First-principles data

Formula  Symmetry  System  Method  Remark  Result
BaFeS2O8  P-3  neutral Cu interstitial, 36-atom cell, μi = μi(pure element)  SOGGA11  doubtful: it includes the strain energy of another functional's geometry  formation energy 3.80 eV
MgZr3Pt2PdAl2  Cm  -  DFT-HSE06  -  density of states within about 0.4 eV of the Fermi level 0.421 states/eV per atom
NiC4N2H8O4  C2/m  F-for-O substitution, 1/8 substitution  r2SCAN+rVV10  -  net spin moment of the cell 5 μB; largest spin moment on one atom 1.676 μB
La2Ir3CuAl4  C222  -  DFT-PBEsol  -  lattice constant a 5.938 Å; lattice constant b 5.944 Å; lattice constant c 10.46 Å
Zr5Sb3P  P63/mcm  neutral Sb-on-Zr antisite (17-fold site), 36-atom cell, μi = μi(pure element)  DFT-HSE06  doubtful: it includes the strain energy of another functional's geometry  formation energy 3.87 eV
Zr2PtGa3  P63/mmc  neutral B interstitial, 36-atom cell, μi = μi(pure element)  DFT-r2SCAN  -  formation energy 1.83 eV
Mg4SnSe5  Imm2  -  vdW-DF2  doubtful  hole mass (harmonic mean over directions) 2.457 m_e
MgPt2Ga  I4/mmm  Cd-for-Mg substitution, 1/8 substitution  r2SCAN+D3(BJ)  -  density of states within about 0.4 eV of the Fermi level 0.238 states/eV per atom
Ba2Ag3GaAl4  C222  -  DFT-HSE06  -  density of states within about 0.4 eV of the Fermi level 0.480 states/eV per atom
Zr4Pd3PtIn8  I4/mmm  -  r2SCAN+SOC  doubtful: it includes the strain energy of another functional's geometry  formation energy -0.52 eV/atom
SrBi2O4  C2/m  Se-for-O substitution (site 2 of 4), 1/16 substitution  DFT-HSE06  doubtful: it includes the strain energy of another functional's geometry  substitution energy 1.56 eV
TiTaCo2Al4  P4mm  Zn substituting for Al (next to 4 Co and 4 Ti), 12.5% Zn  DFT-r2SCAN  -  density of states within about 0.4 eV of the Fermi level 0.635 states/eV per atom
Co8Al(110) slab  I4/mmm  10.5 Å thick layer  BLYP  doubtful: it includes the strain energy of another functional's geometry  surface energy 2.33 J/m2
LiMnSb  P4/nmm  Sn-for-Sb substitution, 1/8 substitution  SOGGA  doubtful  net spin moment of the cell 0.001 μB; largest spin moment on one atom 3.874 μB
Mg6ZrS8  I4/mmm  Sb-for-S substitution (6-fold site), 1/16 substitution  DD-PBE0  -  calculated widest gap near the Fermi level 1.256 eV; calculated gap between filled and empty levels 0.000 eV; largest spin moment on one atom 0.433 μB
Pd4Ge(100) slab  Cmmm  6.0 Å thick layer  DFT-PBEsol  doubtful  density of states within about 0.2 eV of the Fermi level 0.554 states/eV per atom